Simulation summary

When interstitial H in Cu2GaAlTe4 in I-4 is calculated with r²SCAN+rVV10 with HSE06 band edges, the (-1/+1) defect level above the top of the valence band is 0.54 eV and the (-1/+1) defect level below the bottom of the conduction band is 1.05 eV.
We ran HSE06 on Co on the Bi site (CoBi) in BiAg₃O₃ in I4₁, no. 80 (site 8b at 0.1 0.78 0.63) and found that its (-1/0) defect level above the top of the valence band is 0.98 eV, its (-1/0) defect level below the bottom of the conduction band is 1.64 eV, its (-4/-1) defect level above the top of the valence band is 2.47 eV and its (-4/-1) defect level below the bottom of the conduction band is 0.14 eV.
When a Ti-on-In antisite defect (TiIn) in Ti₂In₂O₇ in C2/m, no. 12 is calculated with r²SCAN with HSE06 band edges (remark: further charges may be stable), the (0/+1) defect level above the top of the valence band is 3.94 eV and the (0/+1) defect level below the bottom of the conduction band is 0.92 eV.
We ran HSE06 on a Sb vacancy defect (VSb) in hexagonal Ge₂Sb₂Te₅ and found that its (-1/0) defect level above the top of the valence band is 0.00 eV, its (-1/0) defect level below the bottom of the conduction band is 0.53 eV, its (-2/-1) defect level above the top of the valence band is 0.00 eV, its (-2/-1) defect level below the bottom of the conduction band is 0.53 eV, its (-3/-2) defect level above the top of the valence band is 0.00 eV and its (-3/-2) defect level below the bottom of the conduction band is 0.53 eV.
We ran r²SCAN+rVV10 with HSE06 band edges on Li on the Cd site (LiCd) in Zn₂CdMgSe₄ in I4̄2m, no. 121 (remark: further charges may be stable) and found that its (-1/0) defect level above the top of the valence band is 0.43 eV and its (-1/0) defect level below the bottom of the conduction band is 2.00 eV.
When the Cu-Be pair (CuGa–BeGa) in ZB GaAs is calculated with r2SCAN, the (-1/0) defect level above the top of the valence band is 0.12 eV, the (-2/-1) defect level above the top of the valence band is 0.34 eV and the (-3/-2) defect level above the top of the valence band is 0.69 eV.
When H at an interstitial site (Hᵢ) in NbAg₃S₄ in P4̄3m, no. 215 is calculated with DD-RSH-CAM, the (0/+1) defect level above the top of the valence band is 1.57 eV, the (0/+1) defect level below the bottom of the conduction band is 1.83 eV, the (-1/0) defect level above the top of the valence band is 2.65 eV and the (-1/0) defect level below the bottom of the conduction band is 0.74 eV.
We ran r²SCAN+rVV10 with HSE06 band edges on a Sn vacancy defect (VSn) in SnTe in Pnma, no. 62 and found that its (-1/0) defect level above the top of the valence band is 0.00 eV, its (-1/0) defect level below the bottom of the conduction band is 0.46 eV, its (-2/-1) defect level above the top of the valence band is 0.01 eV and its (-2/-1) defect level below the bottom of the conduction band is 0.46 eV.
When a K self-interstitial (Kᵢ) in UK₂O₄ in I4/mmm, no. 139 is calculated with HSE06, the (0/+1) defect level above the top of the valence band is 3.45 eV and the (0/+1) defect level below the bottom of the conduction band is 0.47 eV.
When Sb on the Sn site (SbSn) in half-Heusler SnNiHf in F4̄3m, no. 216 is calculated with r²SCAN with HSE06 band edges (remark: further charges may be stable; Its formation energy is below zero at every Fermi level, so either the crystal takes up this defect in bulk, or a competing phase that would limit it isn't listed), the (0/+1) defect level above the top of the valence band is 0.45 eV and the (0/+1) defect level below the bottom of the conduction band is 0.01 eV.
When an O vacancy defect (VO) in C-type Dy₂O₃ is calculated with DD-RSH-CAM (remark: 4f levels left out), the (-2/-1) defect level above the top of the valence band is 6.79 eV and the (-2/-1) defect level below the bottom of the conduction band is 0.12 eV.
We ran r²SCAN with HSE06 band edges on K on Ba's site in Ba2Mg3F10 in C2/m (site 4i at 0.11 0 0.72) (remark: further charges may be stable) and found that its (-1/0) defect level above the top of the valence band is 2.53 eV and its (-1/0) defect level below the bottom of the conduction band is 6.96 eV.
When the Ti-Mg pair (TiHf–MgHf) in ferroelectric orthorhombic HfO₂ is calculated with HSE06 (remark: the host may rearrange around Mg_Hf–Ti_Hf(+1); a lower state of Mg_Hf–Ti_Hf(+1) may be missing; the host may rearrange around Mg_Hf–Ti_Hf(0)), the (0/+1) defect level above the top of the valence band is 0.71 eV and the (0/+1) defect level below the bottom of the conduction band is 5.38 eV.
When Al on the Si site (AlSi) in Ga₂ZnSiAs₄ in I4̄2m, no. 121 is calculated with HSE06, the (-1/0) defect level above the top of the valence band is 0.02 eV and the (-1/0) defect level below the bottom of the conduction band is 1.66 eV.
We ran r²SCAN+rVV10 with HSE06 band edges on a Te vacancy defect (VTe) in InMg₂AgTe₄ in I4̄2m, no. 121 and found that its (0/+2) defect level above the top of the valence band is 0.66 eV, its (0/+2) defect level below the bottom of the conduction band is 1.40 eV, its (-1/0) defect level above the top of the valence band is 1.76 eV and its (-1/0) defect level below the bottom of the conduction band is 0.29 eV.
We ran HSE06 on a vanadium self-interstitial in VZn₂N₃ in Cmc2₁, no. 36 (remark: further charges may be stable) and found that its (+3/+4) defect level above the top of the valence band is 0.63 eV, its (+3/+4) defect level below the bottom of the conduction band is 1.72 eV, its (+2/+3) defect level above the top of the valence band is 1.24 eV, its (+2/+3) defect level below the bottom of the conduction band is 1.11 eV, its (+1/+2) defect level above the top of the valence band is 1.71 eV and its (+1/+2) defect level below the bottom of the conduction band is 0.64 eV.
We ran HSE06 on a Ti vacancy defect (VTi) in Ti₆Li₂O₁₃ in C2/m, no. 12 (site 4i at 0.23 0 0.77) (remark: further charges may be stable) and found that its (+3/+4) defect level above the top of the valence band is 0.87 eV, its (+3/+4) defect level below the bottom of the conduction band is 3.76 eV, its (+2/+3) defect level above the top of the valence band is 1.27 eV, its (+2/+3) defect level below the bottom of the conduction band is 3.36 eV, its (-1/+2) defect level above the top of the valence band is 1.49 eV and its (-1/+2) defect level below the bottom of the conduction band is 3.14 eV.
When Al on Mg's site in chalcopyrite MgSiAs2 in I-42d is calculated with HSE06 (remark: further charges may be stable), the (0/+1) defect level above the top of the valence band is 1.77 eV and the (0/+1) defect level below the bottom of the conduction band is 0.04 eV.
When the Sr-Sr pair (SrZr–SrZr) in monoclinic ZrO₂ is calculated with r2SCAN (remark: the host may rearrange around Sr_Zr–Sr_Zr(0); the host may rearrange around Sr_Zr–Sr_Zr(-2)), the (-2/0) defect level above the top of the valence band is 0.71 eV.
We ran DD-RSH-CAM on a Se vacancy defect (VSe) in ordered CdSe₀.₅S₀.₅ in P4̄m2, no. 115 (remark: further charges may be stable) and found that its (0/+2) defect level above the top of the valence band is 1.49 eV and its (0/+2) defect level below the bottom of the conduction band is 0.78 eV.
When I on the Te site (ITe) in Y₄GeTe₄ in C2/m, no. 12 (site 4i at 0.4 0 0.6) is calculated with r²SCAN+rVV10 with HSE06 band edges, the (0/+1) defect level above the top of the valence band is 0.17 eV and the (0/+1) defect level below the bottom of the conduction band is 0.01 eV.
When interstitial N in AlN in Fm-3m is calculated with r²SCAN with HSE06 band edges, the (+1/+2) defect level above the top of the valence band is 0.19 eV, the (+1/+2) defect level below the bottom of the conduction band is 5.87 eV, the (-1/0) defect level above the top of the valence band is 2.24 eV and the (-1/0) defect level below the bottom of the conduction band is 3.82 eV.
We ran HSE06 on a S-on-Al antisite defect (SAl) in Al₂Ag₂SeS₃ in C2, no. 5 and found that its (+1/+2) defect level above the top of the valence band is 0.35 eV, its (+1/+2) defect level below the bottom of the conduction band is 2.57 eV, its (0/+1) defect level above the top of the valence band is 0.52 eV, its (0/+1) defect level below the bottom of the conduction band is 2.40 eV, its (-1/0) defect level above the top of the valence band is 1.19 eV and its (-1/0) defect level below the bottom of the conduction band is 1.72 eV.
When an O self-interstitial (Oᵢ) in SrBi₆O₂₀P₄ in P1̄, no. 2 is calculated with r²SCAN with HSE06 band edges, the (0/+1) defect level above the top of the valence band is 0.98 eV, the (0/+1) defect level below the bottom of the conduction band is 3.95 eV, the (-2/0) defect level above the top of the valence band is 2.19 eV and the (-2/0) defect level below the bottom of the conduction band is 2.75 eV.
We ran r²SCAN with HSE06 band edges on interstitial N in anatase TiO2 in I41/amd and found that its (+3/+5) defect level above the top of the valence band is 1.29 eV and its (+3/+5) defect level below the bottom of the conduction band is 2.35 eV.
When Ag on the Cd site (AgCd) in Ruddlesden-Popper CdRb₂Cl₄ is calculated with r²SCAN+rVV10 with HSE06 band edges, the (0/+1) defect level above the top of the valence band is 0.83 eV, the (0/+1) defect level below the bottom of the conduction band is 3.75 eV, the (-1/0) defect level above the top of the valence band is 1.88 eV and the (-1/0) defect level below the bottom of the conduction band is 2.71 eV.
When an O vacancy defect (VO) in ordered Mg₀.₇₅Hg₀.₂₅O in Cmmm, no. 65 (site 4h at 0.22 0 0.5) is calculated with r²SCAN with HSE06 band edges (remark: further charges may be stable), the (0/+2) defect level above the top of the valence band is 1.18 eV and the (0/+2) defect level below the bottom of the conduction band is 0.97 eV.
When Al on the Ge site (AlGe) in wurtzite-stannite ZnCu₂GeS₄ in Pmn2₁, no. 31 is calculated with HSE06, the (-1/0) defect level above the top of the valence band is 0.09 eV and the (-1/0) defect level below the bottom of the conduction band is 1.68 eV.
We ran r²SCAN with HSE06 band edges on a vanadium-on-Cu antisite defect in VCu₂RbS₄ in Ama2, no. 40 (site 4b at 0.25 0.4 0.25) (remark: further charges may be stable) and found that its (+1/+2) defect level above the top of the valence band is 0.01 eV, its (+1/+2) defect level below the bottom of the conduction band is 2.14 eV, its (0/+1) defect level above the top of the valence band is 0.88 eV, its (0/+1) defect level below the bottom of the conduction band is 1.26 eV, its (-1/0) defect level above the top of the valence band is 1.79 eV and its (-1/0) defect level below the bottom of the conduction band is 0.36 eV.
We ran r²SCAN+rVV10 with HSE06 band edges on a Se vacancy defect (VSe) in Ga₂CaSe₄ in I422, no. 97 (remark: further charges may be stable) and found that its (0/+2) defect level above the top of the valence band is 0.86 eV, its (0/+2) defect level below the bottom of the conduction band is 1.76 eV, its (-2/0) defect level above the top of the valence band is 2.10 eV and its (-2/0) defect level below the bottom of the conduction band is 0.53 eV.
We ran r²SCAN+rVV10 with HSE06 band edges on O on the Se site (OSe) in alpha-GeSe in Pnma, no. 62 and found that its (-2/0) defect level above the top of the valence band is 1.23 eV and its (-2/0) defect level below the bottom of the conduction band is 0.12 eV.
We ran r²SCAN with HSE06 band edges on Ni on the Nb site (NiNb) in NbO₅As in P4/n, no. 85 (remark: further charges may be stable) and found that its (-3/-1) defect level above the top of the valence band is 2.60 eV and its (-3/-1) defect level below the bottom of the conduction band is 2.24 eV.